1. CuGa4AlTe8 in P-42m, -3% uniaxial strain along [001]: PBEsol onset of strong absorption (10 per μm) 1.319 eV, reflectance at 589 nm 38.59 %, refractive index at 589 nm 3.907, extinction coefficient at 589 nm 1.170, refractive index at 193 nm 1.216, extinction coefficient at 193 nm 2.234
2. Fe-Ni-In-Ga compound Fe<sub>4</sub>Ni<sub>2</sub>InGa in No. 115: MACE-MPA-0 (machine-learned potential) volume 13.0 Å³/atom